Compound; Symmetry; Method; Remark; Energy of mixing from Ge2BiNbO6 and Ge2BiTaO6 in the R3 structure [meV/atom]
triclinic Bi2 Ge4 Nb1 O12 Ta1; #1; r²SCAN+rVV10; doubtful: it includes the strain energy of another functional's geometry; 1.822